Relaxed structures from a DFT study of Au on Ga's site at the Ga core of the 30° Shockley partial in GaAs (F-43m)

They can include metastable forms and reference structures, such as a clean host or a free molecule. Learned potentials proposed many of the starting structures, and made any amorphous part.

The defect in the dipole's cell (As288AuGa287, charge -2), relaxed in r2SCAN:
576
Lattice="21.4436 -19.6645 0.9696 20.3312 19.6645 -0.8532 0 0 16.0337" pbc="T T T"
As 12.493 9.4 -0.363
Ga 28.729 10.243 -0.28
As 17.194 6.128 -0.187
Ga 19.512 6.941 -0.151
Ga 26.462 6.948 -0.198
As 19.49 9.396 -0.166
As 26.431 9.397 -0.205
Ga 14.827 10.21 -0.238
Ga 21.807 10.213 -0.156
As 14.85 12.67 -0.214
As 21.917 2.853 -0.067
Ga 17.249 3.673 -0.122
Ga 24.22 3.673 -0.087
As 24.157 6.126 -0.145
As 21.812 12.668 -0.124
Ga 17.18 13.487 -0.138
Ga 24.126 13.492 -0.147
As 17.24 15.944 -0.055
As 24.158 15.944 -0.074
Ga 15.155 0.391 0.038
Ga 19.573 16.776 -0.023
As 12.892 -0.436 0.064
Ga 22.038 0.4 0.054
Ga 12.952 -2.89 0.262
Ga 26.863 -2.861 0.254
As 29.296 -6.94 0.406
As 31.66 -3.575 0.419
Ga 10.73 -6.248 0.468
Ga 31.621 -6.055 0.5
As 10.716 -3.843 0.47
As 8.398 -6.991 0.604
Ga 6.131 -2.87 0.737
Ga 34.06 -2.842 0.805
As 6.214 -0.408 0.927
Ga 3.957 0.42 0.97
As 34.337 -0.448 1.111
As 41.196 -0.426 1.103
Ga 38.912 0.406 1.153
As 4.226 2.875 1.205
Ga 6.594 3.664 1.285
As 6.641 6.131 1.374
Ga 34.501 3.814 1.468
As 34.56 6.242 1.521
Ga 8.986 6.92 1.548
Ga 11.326 10.246 1.614
As 11.416 2.793 1.673
As 32.241 3.064 1.673
As 13.686 6.12 1.716
Ga 29.917 7.006 1.679
As 29.895 9.443 1.7
Au 32.236 0.609 1.762
Ga 13.728 3.656 1.787
Ga 27.675 3.689 1.845
As 27.627 6.143 1.799
Ga 16.012 6.938 1.801
As 16 9.396 1.78
As 22.964 9.392 1.844
Ga 18.324 10.211 1.835
Ga 25.274 10.211 1.808
As 25.268 12.658 1.84
As 9.515 -0.61 1.942
As 18.434 2.855 1.905
As 25.384 2.855 1.922
Ga 20.742 3.671 1.921
As 20.681 6.124 1.862
Ga 22.992 6.94 1.856
As 18.339 12.668 1.867
Ga 20.661 13.489 1.89
Ga 11.702 0.359 2.047
Ga 25.531 0.4 2.032
As 20.71 15.943 1.969
Ga 23.031 16.779 1.955
As 16.29 -0.418 2.077
As 23.229 -0.418 2.062
As 30.084 -0.441 2.117
Ga 18.577 0.404 2.052
As 18.728 -16.791 2.19
Ga 21.042 -15.962 2.168
As 21.106 -13.506 2.245
As 21.048 -3.681 2.189
Ga 16.401 -2.869 2.2
Ga 23.358 -2.87 2.197
Ga 23.428 -12.691 2.261
Ga 16.525 -12.634 2.297
As 16.518 -10.193 2.325
As 23.446 -10.235 2.288
Ga 18.825 -9.389 2.284
Ga 25.77 -9.428 2.336
As 25.756 -6.975 2.31
As 18.797 -6.942 2.267
Ga 14.158 -6.147 2.333
Ga 21.107 -6.132 2.255
As 14.111 -3.699 2.272
As 28.04 -3.714 2.293
Ga 30.354 -2.838 2.343
Ga 28.077 -6.16 2.381
As 30.448 -10.266 2.481
Ga 11.883 -9.434 2.451
As 11.87 -7.002 2.474
As 32.787 -6.942 2.537
Ga 9.555 -2.961 2.458
Ga 7.241 -6.183 2.626
As 7.254 -3.75 2.693
Ga 35.129 -6.165 2.755
As 35.182 -3.71 2.83
Ga 37.529 -2.886 2.927
Ga 7.535 0.384 2.924
As 2.823 -0.421 2.966
Ga 0.547 0.416 3.022
As 37.74 -0.427 3.142
Ga 35.454 0.419 3.108
As 7.789 2.83 3.294
As 35.617 2.882 3.414
Ga 33.384 7.005 3.544
Ga 10.166 3.584 3.6
Ga 31.062 3.845 3.624
As 10.163 6.072 3.585
As 12.494 9.401 3.646
As 31.056 6.266 3.695
Ga 12.491 6.925 3.693
Ga 28.738 10.239 3.723
As 14.933 2.846 3.833
As 17.192 6.124 3.821
Ga 26.464 6.955 3.806
As 19.491 9.393 3.841
As 26.435 9.404 3.803
Ga 14.827 10.212 3.773
As 14.848 12.675 3.799
As 21.916 2.853 3.938
As 28.826 2.884 3.856
Ga 17.248 3.668 3.888
Ga 24.216 3.673 3.916
As 24.16 6.127 3.86
Ga 19.511 6.938 3.858
Ga 21.808 10.212 3.851
As 21.818 12.667 3.883
Ga 17.179 13.488 3.872
Ga 24.133 13.492 3.86
As 24.174 15.946 3.932
Ga 22.053 0.401 4.048
Ga 28.885 0.423 4.003
As 17.234 15.946 3.956
Ga 19.566 16.776 3.987
As 12.808 -0.441 4.109
As 19.76 -0.417 4.059
As 26.62 -0.427 4.1
Ga 15.096 0.395 4.059
As 22.185 -16.785 4.165
Ga 17.587 -15.959 4.21
Ga 24.52 -15.962 4.184
As 17.573 -3.687 4.207
As 24.531 -3.694 4.228
Ga 19.873 -2.868 4.181
As 17.645 -13.499 4.285
As 24.586 -13.504 4.267
Ga 19.956 -12.683 4.258
Ga 26.923 -12.7 4.337
As 19.969 -10.226 4.286
Ga 15.35 -9.399 4.341
Ga 22.285 -9.413 4.289
As 15.326 -6.954 4.328
As 22.266 -6.958 4.27
Ga 17.629 -6.136 4.271
Ga 24.585 -6.149 4.298
Ga 12.943 -2.888 4.274
Ga 26.851 -2.877 4.257
As 13.049 -10.227 4.433
As 26.948 -10.236 4.354
As 29.288 -6.952 4.413
As 31.629 -3.621 4.413
Ga 29.283 -9.424 4.462
Ga 10.7 -6.166 4.479
Ga 31.62 -6.099 4.511
As 10.664 -3.723 4.485
As 8.395 -6.987 4.61
Ga 6.162 -2.893 4.739
Ga 33.988 -2.877 4.815
As 6.313 -0.432 4.893
Ga 4.031 0.412 4.958
As 34.273 -0.414 5.135
As 41.149 -0.423 5.12
Ga 38.861 0.416 5.171
As 4.242 2.872 5.208
Ga 6.603 3.668 5.286
As 6.645 6.133 5.378
Ga 32.167 0.666 5.453
Ga 34.535 3.754 5.455
As 34.532 6.192 5.528
As 32.204 3.047 5.64
Ga 8.99 6.917 5.557
Ga 11.328 10.242 5.627
As 11.396 2.795 5.68
As 13.682 6.112 5.726
Ga 29.899 7.026 5.713
As 29.89 9.457 5.721
Ga 13.722 3.646 5.8
Ga 27.657 3.699 5.847
As 27.615 6.151 5.811
Ga 16.009 6.932 5.809
As 16.001 9.391 5.786
Ga 18.325 10.208 5.841
Ga 25.273 10.208 5.818
As 18.438 2.854 5.912
As 25.369 2.857 5.932
Ga 20.745 3.669 5.931
As 20.683 6.123 5.869
Ga 22.994 6.938 5.863
As 22.964 9.39 5.852
As 18.344 12.665 5.87
As 25.267 12.655 5.851
Ga 20.666 13.487 5.894
As 30.11 -0.411 6.042
Ga 18.591 0.404 6.045
As 20.718 15.942 5.969
Ga 23.038 16.781 5.956
As 16.306 -0.42 6.06
As 23.18 -0.426 6.086
Ga 11.593 0.361 6.087
Ga 25.461 0.403 6.071
As 18.717 -16.786 6.203
Ga 21.037 -15.959 6.18
As 21.037 -3.69 6.201
Ga 16.404 -2.871 6.202
Ga 23.346 -2.877 6.209
As 21.105 -13.502 6.255
Ga 16.506 -12.665 6.304
Ga 23.428 -12.684 6.271
As 16.503 -10.217 6.336
As 23.451 -10.227 6.297
Ga 18.812 -9.405 6.294
Ga 25.778 -9.417 6.346
As 18.787 -6.954 6.279
As 25.77 -6.957 6.319
Ga 14.16 -6.149 6.336
Ga 21.097 -6.142 6.266
As 14.114 -3.702 6.274
As 28.06 -3.675 6.306
Ga 11.881 -9.434 6.445
As 11.87 -7.002 6.449
Ga 28.099 -6.139 6.391
Ga 30.4 -2.859 6.362
As 30.45 -10.268 6.492
As 32.787 -6.946 6.553
Ga 7.239 -6.19 6.639
Ga 9.54 -2.969 6.553
As 7.242 -3.757 6.72
Ga 35.124 -6.145 6.76
As 35.159 -3.677 6.847
Ga 37.516 -2.882 6.932
As 2.847 -0.418 6.941
As 9.576 -0.604 7.014
Ga 0.568 0.416 6.997
Ga 7.402 0.398 6.955
As 37.658 -0.416 7.151
Ga 35.36 0.452 7.259
As 7.767 2.833 7.303
As 35.592 2.903 7.462
Ga 10.157 3.574 7.617
As 10.159 6.066 7.598
Ga 33.377 6.991 7.561
Ga 31.054 3.761 7.715
As 31.063 6.203 7.685
Ga 12.488 6.921 7.703
As 12.495 9.398 7.656
Ga 28.726 10.247 7.737
As 14.942 2.842 7.841
As 17.197 6.124 7.828
Ga 26.456 6.95 7.825
As 19.492 9.393 7.849
As 26.429 9.399 7.815
Ga 14.827 10.213 7.774
As 14.851 12.677 7.795
As 28.795 2.89 7.863
Ga 17.252 3.669 7.895
Ga 24.215 3.675 7.934
As 24.152 6.127 7.873
Ga 19.514 6.938 7.866
Ga 21.809 10.211 7.86
As 21.815 12.665 7.891
Ga 17.184 13.487 7.873
Ga 24.128 13.49 7.869
As 17.243 15.944 7.949
As 24.161 15.942 7.941
Ga 28.934 0.449 8.022
As 21.914 2.852 7.951
Ga 19.576 16.777 7.985
As 12.895 -0.437 8.082
As 19.735 -0.419 8.08
As 26.658 -0.419 8.07
Ga 15.158 0.391 8.056
Ga 22.026 0.399 8.075
As 22.192 -16.786 8.167
Ga 17.58 -15.958 8.227
Ga 24.527 -15.961 8.186
As 17.563 -3.688 8.218
As 24.533 -3.691 8.234
Ga 19.864 -2.87 8.193
As 17.636 -13.501 8.298
As 24.59 -13.503 8.271
Ga 19.951 -12.684 8.267
Ga 26.927 -12.702 8.344
As 19.968 -10.228 8.295
Ga 22.285 -9.413 8.298
As 15.316 -6.96 8.338
As 22.269 -6.957 8.278
Ga 17.62 -6.139 8.282
Ga 24.588 -6.146 8.307
Ga 12.953 -2.89 8.28
Ga 26.851 -2.869 8.275
As 13.035 -10.231 8.439
As 26.951 -10.235 8.363
Ga 15.341 -9.409 8.35
As 29.291 -6.944 8.425
As 31.642 -3.604 8.444
Ga 29.285 -9.42 8.469
Ga 10.73 -6.249 8.486
Ga 31.622 -6.087 8.523
As 10.717 -3.844 8.488
As 8.397 -6.989 8.621
Ga 6.133 -2.869 8.751
Ga 34.002 -2.808 8.86
As 6.219 -0.408 8.94
Ga 3.965 0.421 8.98
As 41.179 -0.422 9.098
Ga 38.892 0.414 9.142
As 34.136 -0.358 9.245
As 4.23 2.876 9.22
Ga 6.597 3.665 9.301
As 6.643 6.132 9.391
Ga 34.485 3.753 9.513
As 34.527 6.192 9.547
Ga 8.988 6.921 9.565
Ga 11.329 10.245 9.634
As 11.416 2.793 9.69
As 32.185 3 9.702
As 13.688 6.119 9.733
Ga 29.904 7.011 9.703
As 29.892 9.446 9.716
Ga 13.729 3.656 9.804
As 27.62 6.141 9.821
Ga 16.013 6.935 9.814
As 16.003 9.393 9.789
Ga 18.326 10.21 9.849
Ga 25.272 10.211 9.829
As 18.435 2.854 9.924
As 25.379 2.856 9.945
Ga 20.743 3.67 9.943
Ga 27.672 3.687 9.9
As 20.681 6.123 9.881
Ga 22.992 6.94 9.878
As 22.963 9.392 9.863
As 18.343 12.667 9.878
As 25.267 12.658 9.858
Ga 20.664 13.488 9.902
As 9.515 -0.609 9.96
As 30.034 -0.41 10.031
As 20.714 15.943 9.978
Ga 23.033 16.779 9.967
As 16.29 -0.419 10.097
As 23.212 -0.422 10.085
Ga 11.704 0.359 10.063
Ga 18.577 0.403 10.074
Ga 25.506 0.403 10.07
As 18.723 -16.789 10.206
Ga 21.041 -15.96 10.181
As 21.042 -3.687 10.208
Ga 16.4 -2.87 10.218
Ga 23.352 -2.874 10.219
As 21.106 -13.504 10.261
Ga 16.501 -12.666 10.32
Ga 23.429 -12.687 10.277
As 16.503 -10.218 10.344
As 23.45 -10.23 10.305
Ga 18.812 -9.405 10.302
As 18.79 -6.954 10.285
As 25.766 -6.96 10.328
Ga 21.1 -6.14 10.274
As 14.11 -3.7 10.289
As 28.048 -3.684 10.318
Ga 25.776 -9.419 10.354
Ga 14.156 -6.149 10.35
Ga 28.092 -6.142 10.404
Ga 30.367 -2.83 10.367
Ga 32.165 0.66 10.417
As 30.45 -10.264 10.499
Ga 11.882 -9.438 10.47
As 11.868 -7.005 10.491
Ga 9.554 -2.961 10.475
As 32.794 -6.942 10.559
Ga 7.239 -6.179 10.643
As 7.252 -3.747 10.71
Ga 35.136 -6.154 10.76
As 35.192 -3.694 10.838
Ga 37.548 -2.891 10.935
Ga 7.534 0.384 10.942
As 2.828 -0.421 10.968
Ga 0.554 0.419 11.014
As 37.781 -0.436 11.137
Ga 35.501 0.371 11.211
As 7.789 2.83 11.311
As 35.617 2.856 11.458
Ga 10.166 3.584 11.617
As 10.163 6.072 11.602
Ga 33.381 6.999 11.576
Ga 31.088 3.854 11.728
As 31.051 6.269 11.704
Ga 12.491 6.925 11.71
As 12.495 9.401 11.665
Ga 28.734 10.245 11.739
As 17.191 6.125 11.838
Ga 26.465 6.952 11.834
As 26.434 9.402 11.822
Ga 14.83 10.207 11.78
As 14.855 12.665 11.8
As 14.932 2.846 11.85
As 28.846 2.863 11.884
Ga 17.248 3.669 11.905
Ga 24.221 3.672 11.946
As 24.16 6.126 11.881
Ga 19.51 6.94 11.876
As 19.49 9.395 11.859
Ga 21.807 10.214 11.869
As 21.815 12.669 11.9
Ga 17.184 13.484 11.885
Ga 24.13 13.494 11.877
As 24.17 15.948 11.949
As 21.919 2.853 11.96
As 17.246 15.939 11.966
Ga 19.574 16.774 11.997
As 12.806 -0.44 12.127
As 19.762 -0.417 12.082
As 26.637 -0.421 12.107
Ga 15.095 0.395 12.078
Ga 22.056 0.401 12.078
Ga 28.923 0.384 12.068
As 22.186 -16.783 12.176
Ga 17.579 -15.962 12.231
Ga 24.522 -15.959 12.197
As 17.573 -3.688 12.224
As 24.534 -3.692 12.245
Ga 19.872 -2.868 12.2
As 17.642 -13.503 12.305
As 24.589 -13.501 12.282
Ga 19.954 -12.684 12.274
As 19.969 -10.227 12.303
Ga 22.285 -9.412 12.305
As 15.326 -6.957 12.345
As 22.268 -6.957 12.287
Ga 17.628 -6.138 12.289
Ga 24.588 -6.146 12.317
Ga 12.942 -2.888 12.291
Ga 26.852 -2.867 12.292
Ga 26.926 -12.695 12.352
As 13.049 -10.232 12.45
As 26.953 -10.229 12.371
Ga 15.349 -9.403 12.359
As 29.299 -6.937 12.432
As 31.659 -3.585 12.435
Ga 29.288 -9.413 12.478
Ga 10.698 -6.164 12.495
Ga 31.63 -6.07 12.525
As 10.663 -3.722 12.501
As 8.393 -6.982 12.626
Ga 6.158 -2.892 12.757
Ga 34.048 -2.848 12.849
As 6.307 -0.43 12.909
Ga 32.266 0.655 12.915
Ga 4.024 0.413 12.973
As 41.189 -0.427 13.117
As 34.402 -0.432 13.243
Ga 38.918 0.417 13.168
As 4.239 2.872 13.223
Ga 6.601 3.669 13.302
As 6.645 6.134 13.394
Ga 34.518 3.752 13.492
As 34.54 6.194 13.552
Ga 8.99 6.919 13.573
Ga 11.326 10.251 13.641
As 11.395 2.795 13.697
As 32.233 2.987 13.675
As 13.682 6.113 13.743
Ga 29.9 7.033 13.728
As 29.89 9.463 13.731
Ga 13.721 3.646 13.817
As 27.624 6.138 13.829
Ga 16.008 6.935 13.826
As 15.999 9.394 13.802
Ga 25.272 10.21 13.836
As 18.437 2.856 13.93
Ga 20.745 3.671 13.949
Ga 27.688 3.678 13.882
As 20.682 6.125 13.887
Ga 22.994 6.94 13.883
As 22.963 9.392 13.87
Ga 18.323 10.21 13.859
As 18.341 12.666 13.89
As 25.265 12.657 13.868
Ga 20.662 13.49 13.913
As 30.263 -0.342 14.034
As 25.387 2.855 13.955
As 20.714 15.945 13.989
Ga 23.034 16.782 13.975
As 16.306 -0.419 14.078
As 23.209 -0.421 14.106
Ga 11.588 0.361 14.104
Ga 18.59 0.405 14.064
Ga 25.502 0.401 14.103
As 18.724 -16.783 14.217
Ga 21.04 -15.956 14.192
As 21.041 -3.686 14.218
Ga 16.404 -2.87 14.218
Ga 23.351 -2.873 14.228
As 21.11 -13.499 14.269
Ga 16.508 -12.661 14.326
Ga 23.432 -12.681 14.286
As 23.456 -10.223 14.313
Ga 18.815 -9.401 14.312
As 18.79 -6.951 14.295
As 25.779 -6.949 14.335
Ga 21.1 -6.138 14.283
As 14.115 -3.7 14.29
As 28.085 -3.657 14.322
As 16.508 -10.213 14.353
Ga 25.783 -9.41 14.363
Ga 14.161 -6.147 14.352
Ga 28.107 -6.12 14.409
Ga 30.417 -2.781 14.369
As 30.45 -10.266 14.507
Ga 11.882 -9.43 14.46
As 11.87 -6.999 14.463
As 32.788 -6.937 14.569
Ga 9.538 -2.968 14.57
Ga 7.238 -6.189 14.657
As 7.239 -3.757 14.738
Ga 35.138 -6.175 14.766
As 35.199 -3.729 14.845
Ga 37.54 -2.886 14.947
As 9.57 -0.602 15.03
As 2.846 -0.418 14.961
Ga 0.567 0.417 15.02
Ga 7.395 0.398 14.973
As 37.789 -0.43 15.152
Ga 35.525 0.429 15.26
As 7.764 2.833 15.32
As 35.615 2.897 15.477
Ga 10.155 3.574 15.634
As 10.157 6.066 15.614
Ga 33.38 7.008 15.574
Ga 31.106 3.774 15.727
As 31.07 6.217 15.687
Ga 12.486 6.923 15.718
As 14.94 2.843 15.857
As 28.846 2.873 15.889
As 19.743 -0.415 16.094
As 26.735 -0.408 16.088
Ga 29.064 0.421 16.063
As 22.19 -16.785 16.183
Ga 17.582 -15.952 16.243
Ga 24.525 -15.962 16.203
As 17.566 -3.683 16.234
As 24.543 -3.685 16.248
Ga 19.868 -2.867 16.208
As 17.65 -13.494 16.314
As 24.59 -13.503 16.287
Ga 19.959 -12.679 16.282
As 19.974 -10.222 16.311
Ga 22.289 -9.408 16.313
As 22.274 -6.953 16.293
Ga 17.624 -6.133 16.297
Ga 24.593 -6.141 16.321
Ga 26.927 -12.701 16.36
As 26.953 -10.234 16.379
Ga 15.345 -9.399 16.365
As 15.32 -6.952 16.354
As 13.04 -10.216 16.453
Ga 29.286 -9.414 16.483
